Calculations on Se incorporated on the P sublattice (Se_P) (next to 1 Al and 3 In) in In3AlP2Sb2 (space group Pm, monoclinic) (1 in 8) with hybrid DFT (HSE06) yield a substitution energy of 0.44 eV.
Calculations on Hf incorporated on the Zr sublattice (Hf_Zr) in Zr3TiWSi3 (space group P-6c2, hexagonal) (1 in 12) with hybrid DFT (HSE06) yield a substitution energy of 0.13 eV.
Calculations on Pt incorporated on the Pd sublattice (Pt_Pd) in SrPd2GeP (space group I4mm, tetragonal) (1 in 10) with rev-vdW-DF2 (remark: doubtful: it includes the strain energy of another functional's geometry) yield a substitution energy of -0.05 eV.
With r2SCAN+D3(BJ)-ATM+SOC, we obtain for Li incorporated on the Zn sublattice (Li_Zn) in Nb4ZnSnC2 (space group P-6m2, hexagonal) (1 in 4) (remark: doubtful: it includes the strain energy of another functional's geometry) a substitution energy of 1.07 eV.
With OFR2, we obtain for Au incorporated on the Ag sublattice (Au_Ag) in LaPd4Ag2 (space group I4/mmm, tetragonal) (1 in 8) (remark: doubtful: it includes the strain energy of another functional's geometry) a substitution energy of -0.36 eV.
Calculations on F substituting for H in a sheet of LuHCl (1 in 8) with SevenNet-0 (machine-learned potential) yield a substitution energy of -3.72 eV.
With DFT (PBEsol), we obtain for Ge incorporated on the O sublattice (Ge_O) in scheelite-type calcium molybdenum oxide (1 in 16) a substitution energy of 6.99 eV.
Calculations on Ta substituting for Hf in Hf2Zn (space group I4/mmm) (1 in 18) with PET-OMat-S (machine-learned potential) yield a substitution energy of 0.60 eV.
Calculations on Ge substituting for Re in ReSTe (space group F-43m) (1 in 16) with DFT (r2SCAN) (remark: doubtful) yield a substitution energy of 1.65 eV.
With SCAN, we obtain for Au incorporated on the Cu sublattice (Au_Cu) (6-fold site) in Ni4Cu3In3 (space group P-3m1, trigonal) (1 in 9) (remark: doubtful: it includes the strain energy of another functional's geometry) a substitution energy of -0.45 eV.
With PET-OMAD-S+D3(BJ) (machine-learned potential), we obtain for Ga substituting for Sb in rhombohedral Sb2Te3 (space group R-3m) (1 in 14) a substitution energy of -0.15 eV.
With MACE-MPA-0 (machine-learned potential), we obtain for Ni incorporated on the Au sublattice (Ni_Au) in AuTlS2 (space group P4/mbm, tetragonal) (1 in 8) a substitution energy of -0.40 eV.
With PET-OMat-S (machine-learned potential), we obtain for Fe substituting for Ag in L12 Pt3Ag (space group Pm-3m) (1 in 8) a substitution energy of -0.98 eV.
Calculations on Al incorporated on the Hg sublattice (Al_Hg) in CuHgF5 (space group C2/m, monoclinic) (1 in 4) with PET-OMat-S (machine-learned potential) yield a substitution energy of -8.27 eV.
With DFT (PBEsol), we obtain for Cd substituting for Zn in CeZn2Al2 (space group I4/mmm) (1 in 10) a substitution energy of 0.58 eV.
With DFT (r2SCAN), we obtain for Zn incorporated on the Pt sublattice (Zn_Pt) in CaPtIn5 (space group P4/mmm, tetragonal) (1 in 4) a substitution energy of 2.08 eV.